With DFT-PBEsol, we obtain for AuRuZr$_{4}$ (#123) a DOS within ~0.2 eV of E$_{F}$ of 0.613 states/eV per atom.
With DFT (r2SCAN), we obtain for uranium diantimonide (#129) (uniaxially strained by +0.5% along [100]) a net spin moment of 0.00 μ_B/atom.
Calculations on Cs$_{4}$Ag$_{2}$PBi (#38) with MACE-MPA-0 (machine-learned potential) yield a lowest q = 0 optical phonon frequency ν$_{opt}$ (minus sign if imaginary) of 18.23 cm^-1.
Calculations on 9R-barium germanate (#166) with TASK yield a m$_{h}$* (harmonic average over directions) of 1.970 mₑ.
Calculations on AlHg$_{2}$LiSe$_{4}$ (#121) with DFT-PBEsol yield a theoretical band-gap energy of 0.72 eV.
With DFT-PBEsol, we obtain for Al$_{5}$Co (#164) a theoretical density of 3.648 g/cc, a nearest-neighbor distance averaged over all atoms of 2.613 Å, a length of lattice vector a of 2.799 Å, a lattice parameter c of 13.01 Å and an avg. NN distance at the Co site (12 neighbors) of 2.613 Å.
Calculations on NbHf$_{2}$S$_{3}$Te$_{3}$ (#156) (-3% biaxial strain parallel to (0001)) with DFT (LDA) yield a DOS within ~0.2 eV of E$_{F}$ of 0.519 states/eV per atom.
Calculations on Zr$_{2}$Pb$_{3}$SrS$_{4}$Te$_{4}$ (#38) with SevenNet-l3i5 (machine-learned potential) yield a mean atomic volume of 29.8 Å^3/atom.
With DFT-PBEsol, we obtain for Zn$_{2}$MgBa (#160) (uniaxially strained by -2% along [0001]) a mean atomic volume of 26.1 Å^3/atom.
With DFT-PBEsol, we obtain for chalcopyrite CuGaS2 (I-42d) an average electron effective mass of 0.12 mₑ. When CuGaS2 (I-42d) is measured, the electron mass is 0.13 m_e (phase-shift-difference).
With DFT-PBEsol, we obtain for CuTa (#221) (remark: doubtful) an average band velocity magnitude at E$_{F}$ of 3.535 10⁵ m/s.
With DFT-PBEsol, we obtain for InLaGeN$_{2}$O$_{2}$ (#156) an average electron effective mass of 0.35 mₑ.
With MACE-MPA-0 (machine-learned potential), we obtain for Ru2Co3PtAl2 (Pmmm) (remark: without LO-TO splitting) a highest-frequency Γ mode without LO–TO splitting of 301 cm^-1.
Calculations on In$_{3}$Au$_{3}$Ni$_{3}$Pd (#156) (-2.4% biaxial strain parallel to (0001)) with PET-OMat-S (machine-learned potential) yield a mean atomic volume of 17.3 Å^3/atom.
Calculations on PtNb2S6 (P-1) (P-1 order) with rev-vdW-DF2 yield a mean atomic volume of 19.2 Å^3/atom.
Calculations on VNbBr$_{6}$ (#162) with HSE06+D3(BJ) yield a largest on-site spin moment of 2.505 μ_B.